DFT results

crystal, space group, case, functional, remark, result
Cu, Fm-3m, "Zr-C pair (Zr on Cu's site and interstitial C), 108-site supercell, 2.10 Å apart, sharing 4 host neighbours, C beside 5 Cu", PBEsol on rescaled r2SCAN geometries, not checked against measurements, Eb (positive if bound) 0.449 eV
α-cristobalite SiO2(101) surface with 4.9 single silanol groups per nm², -, "band of the bend of OH bonded to Si (mixed with the motion of the slab's own bonds; Si-O stretch of OH bonded to Si; 2 modes per cell) at the reacting site before the step O-H* + InMe3 → O-InMe2* + CH4, in-plane cell area of 1.6 nm²", DFT (PBEsol), such values missed their lab check in r2SCAN+rVV10, intensity-weighted mean harmonic frequency 991 cm^-1
reaction Ru(dmbd)(CO)3(g) + 3 HCHO(g) → Ru(s) + CH3CCH(g) + 3 C2H4(g) + 3 CO2(g), -, "dmbd: 2,3-dimethylbutadiene", r2SCAN+rVV10//rev-vdW-DF2, "this method missed its lab check, putting depositions too far uphill", ΔE_rxn (electronic) -0.35 eV; Gibbs free energy change at 200 °C for gaseous reactants and products each at 1 bar -2.33 eV; Gibbs free energy change at 300 °C for gaseous reactants and products each at 1 bar -2.74 eV; Gibbs free energy change at 400 °C for gaseous reactants and products each at 1 bar -3.13 eV
one Rh atom on free-standing pristine monolayer 1H-MoTe2, -, -, rev-vdW-DF2 on r2SCAN+rVV10 geometries, not checked against measurements; a trap on the path costs more to leave, through-plane migration barrier across the sheet from the landing site 0.79 eV
"Au_6/WC(0001)-W (clean surface, W-terminated)", -, no reaction with the surface, r2SCAN+rVV10, "this method missed its lab check; a larger cell may hold a lower, longer shape", energy of the heaped or upright form less the flat-lying form 0.68 eV
amorphous InGaZnO4 quenched at 270 K/ps, -, "O atom (of a hydroxyl; neighbours Zn at 1.95 Å (which has 4 O), Zn at 2.11 Å (5 O), In at 2.35 Å (5 O); H at 0.972 Å; 0.97 Å from the defect) at interstitial H (charge -1; as a hydroxyl; nearest metals Zn at 2.4 Å, Zn at 2.5 Å, In at 2.7 Å, In at 2.8 Å and Ga at 3.2 Å)", r2SCAN ΔSCF, "a learned potential made the glass; metals trap two of the electrons, and in HSE06 such forms are almost never as stable as charge +1; without the cell's charged background, about 0.2 eV higher per unit of positive charge", core-electron binding energy shift ΔCEBE of O 1s from the O mean in the defect-free film 1.46 eV
MoI adsorbed on Mo(110) precovered with 10.7 N per nm², -, 1.12 nm² cell, rev-vdW-DF2, this method missed its lab check on clean surfaces; the layer rearranges into a lower form than its reference, "energy of formation from Mo(s), HI(g) and H2(g) -2.28 eV"
transition state of oxygen in-diffusion at the (111) surface of iridium, -, "the most weakly bound atom of an adsorbed layer of 10.3 O atoms/nm² (6 per cell), with the others left on the surface, between its most stable site up to 2.15 Å deep and that 2.15 to 4.3 Å deep", rev-vdW-DF2, -, "frequency ν of the softer of the two O vibrations perpendicular to the diffusion path, host held fixed 473 cm^-1; higher of the two O vibrational frequencies perpendicular to the path (host atoms fixed) 713 cm^-1"
carbon-depositing step CNH* → NH* + C* on mixed aluminum/iridium-terminated IrAl(110), -, -, r2SCAN+rVV10//rev-vdW-DF2, not checked against measurements, "reaction energy relative to isolated adsorbed species, without coadsorbate interactions 0.78 eV"
gas-phase reaction MoOBr3 → MoOBr2 + Br, -, -, ωB97M(2)//PBE0-D3(BJ), -, reaction enthalpy for bond cleavage at 298 K 271.5 kJ mol⁻¹
substrate-free 1L-InSe with one adsorbed H atom, -, -, HSE06 hybrid DFT, the same atoms are lower as another defect; not checked against measurements, binding energy of the free neutral atom to the sheet (positive if bound) 0.56 eV
carbon adatom on free-standing single-layer 1T-PtSe2, -, -, dielectric-dependent range-separated hybrid r2SCAN, the same atoms are lower as another defect; an unsure charge correction; such values missed their lab check, (2+/+) double donor level above the valence band -0.08 eV; (2+/+) double donor level below the conduction band 2.55 eV; (+2/+1) transition level referenced to vacuum -6.52 eV